PBEsol run on La4Al2O (I4/mmm) (remark: without LO-TO splitting) finished: highest-frequency Γ mode without LO–TO splitting = 363 cm⁻¹
PET-OMAD-S (machine-learned potential) run on LaVO4 (I41/a), started as C2/c finished: modulus of rigidity (Hill average) = 29.56 GPa, VRH Young's modulus = 82.06 GPa, relative energy vs. the I41/amd polymorph = 46.42 meV atom⁻¹, Poisson's ratio (Hill) = 0.388, longitudinal sound velocity vl (polycrystalline) = 5.580 km/s, isotropic aggregate VS = 2.388 km/s
PBEsol run on Ga3Al3B2As8 (R3m, rhombohedral) finished: volume per atom = 20.4 Å³ per atom
HSE06 run on Sc2GeSb2Te7 (P-3m1, trigonal), +2% biaxial strain in (0001), no Poisson relaxation finished: calculated lowest direct band-gap energy E_dir = 0.910 eV
PBEsol run on Pb2MgSe3 (P-3m1, trigonal) finished: calculated bandgap = 0.29 eV
PBEsol run on KRbLi2ZrTe4 (P2, monoclinic) finished: volume per atom = 33.9 Å³ per atom
PBEsol run on Lu2YBiO6 (R3, rhombohedral) finished: total (electronic + ionic) dielectric constant = 23.8
LDA run on 1T-SiTe2 (P-3m1), +2.4% biaxial strain in the (0001) plane finished: DOS near EF (about ±0.2 eV) = 0.499 states/eV per atom, mean carrier speed at the Fermi energy = 5.632 10⁵ m/s, E_strain = 9.544 meV atom⁻¹, average in-plane stress (tensile positive) = 1.377 GPa